r2SCAN+rVV10 gives the Mössbauer signal from 237Np nuclei in BaK2NpSe4 (No. 10) an isomer shift (IS) at the Np site relative to NpAl2 of 2 mm/s.
DFT-r2SCAN gives the Mössbauer signal from 237Np nuclei in CuNpS5Sr2 (No. 36) an isomer shift (IS) at the Np site relative to NpAl2 of -11 mm/s.
DFT-r2SCAN gives the Mössbauer signal from 237Np nuclei in GdNpOP (No. 26) an isomer shift (IS) at the Np site relative to NpAl2 of 15 mm/s.
DFT-r2SCAN gives the Mössbauer signal from 237Np nuclei in Ba2MoNpO6 (No. 87) an isomer shift (IS) at the Np site relative to NpAl2 of -32 mm/s.
DFT-r2SCAN predicts that the Mössbauer signal from 237Np nuclei in GdNpO4 (No. 123) has an isomer shift (IS) at the Np site relative to NpAl2 of -29 mm/s.
r2SCAN+rVV10 predicts that the Mössbauer signal from 237Np nuclei in Br2HNp (No. 194) has an isomer shift (IS) at the Np site relative to NpAl2 of 28 mm/s.
r2SCAN+rVV10 gives the 237Np Mössbauer spectrum of Cs2PaNpS4 (P2/m) an isomer shift (IS) at the Np site relative to NpAl2 of 23 mm/s.
r2SCAN+rVV10 gives the Mössbauer signal from 237Np nuclei in LiNpSe4Zr (No. 74) an isomer shift (IS) at the Np site relative to NpAl2 of 19 mm/s.
r2SCAN+rVV10 predicts that the 237Np Mössbauer spectrum of Sr2CeNpAs4 (P2/m) has an isomer shift (IS) at the Np site relative to NpAl2 of 1 mm/s.
r2SCAN+rVV10 gives the 237Np Mössbauer spectrum of K2LiNp2S6 (C2/m) an isomer shift (IS) at the Np site relative to NpAl2 of -13 mm/s.
r2SCAN+rVV10 predicts that the Mössbauer signal from 237Np nuclei in rock-salt NpSb has an isomer shift (IS) at the Np site relative to NpAl2 of 20 mm/s.
r2SCAN+rVV10 gives the Mössbauer signal from 237Np nuclei in AuFrNpSe3 (No. 63) an isomer shift (IS) at the Np site relative to NpAl2 of 5 mm/s.
DFT-r2SCAN predicts that the 237Np Mössbauer spectrum of CsNpTaO6 (Imma) has an isomer shift (IS) at the Np site relative to NpAl2 of -63 mm/s.
r2SCAN+rVV10 predicts that the Mössbauer signal from 237Np nuclei in NpRa2S4 (No. 55) has an isomer shift (IS) at the Np site relative to NpAl2 of -2 mm/s.
DFT-r2SCAN gives the 237Np Mössbauer spectrum of CsTl2NpCl6 (P21/c) an isomer shift (IS) at the Np site relative to NpAl2 of 30 mm/s.
DFT-r2SCAN predicts that the 237Np Mössbauer spectrum of TlNpSbO6 (Imma) has an isomer shift (IS) at the Np site relative to NpAl2 of -61 mm/s.
DFT-r2SCAN predicts that the Mössbauer signal from 237Np nuclei in CsF6KNp (No. 163) has an isomer shift (IS) at the Np site relative to NpAl2 of -6 mm/s.
r2SCAN+rVV10 gives the Mössbauer signal from 237Np nuclei in AgNp2Se6Tl2 (No. 2) an isomer shift (IS) at the Np site relative to NpAl2 of -2 mm/s.
DFT-r2SCAN gives the 237Np Mössbauer spectrum of Fr2NpBr6 (Fm-3m) an isomer shift (IS) at the Np site relative to NpAl2 of -3 mm/s.
DFT-r2SCAN predicts that the Mössbauer signal from 237Np nuclei in Cs2F12NpV3 (No. 12) has an isomer shift (IS) at the Np site relative to NpAl2 of 38 mm/s.
r2SCAN+rVV10 predicts that the Mössbauer signal from 237Np nuclei in H2NpO6P2 (No. 12) has an isomer shift (IS) at the Np site relative to NpAl2 of -7 mm/s.
DFT-r2SCAN gives the Mössbauer signal from 237Np nuclei in La3N6NpSr2 (No. 12) an isomer shift (IS) at the Np site relative to NpAl2 of -27 mm/s.
r2SCAN+rVV10 predicts that the Mössbauer signal from 237Np nuclei in KLiNp2Te4 (No. 63) has an isomer shift (IS) at the Np site relative to NpAl2 of 25 mm/s.
r2SCAN+rVV10 predicts that the 237Np Mössbauer spectrum of K2Cu2NpTe4 (C2/m) has an isomer shift (IS) at the Np site relative to NpAl2 of 8 mm/s.